DFT results

Within HSE06, Mg on In's site with added H near the interface of amorphous HfO2 on amorphous In3GaZn2O8 (3.2 Å into the amorphous In3GaZn2O8 from interface 1) (remark: one site in one model; not checked against measurements) is found to have a H dissociation energy to interstitial H 6.3 Å into a-In3GaZn2O8, EF at the VBM of a-In3GaZn2O8 of -0.40 eV, a binding energy relative to interstitial H 6.3 Å into amorphous In3GaZn2O8, bound positive, midgap Fermi level of amorphous In3GaZn2O8 of 0.16 eV and an E_bind (> 0 if bound) relative to interstitial H 6.3 Å into amorphous In3GaZn2O8, EF at CBM (a-In3GaZn2O8) of 0.16 eV.